a-InGaZnO4 cooled at a rate of 270 × 10¹² K/s, O atom (bonded to 1 In and 3 Zn; 3.06 Å from the defect) at interstitial H (charge -1; as a hydroxyl; nearest metals Zn at 2.1 Å, Ga at 2.3 Å, Ga at 2.5 Å, In at 2.9 Å and In at 3.2 Å)
functional: r²SCAN
remark: not checked against measurements; a learned potential made the glass; metals trap two of the electrons, and in HSE06 such forms are almost never as stable as charge +1; includes a lasting rearrangement of the glass; without the cell's charged background, about 0.2 eV higher per unit of positive charge; with the core hole its sign may differ
initial-state contribution to the O 1s binding energy shift from the average over O atoms in the defect-free film: -0.10 eV
initial-state O 1s core-level binding energy shift relative to the same atom in the defect-free structure: 0.05 eV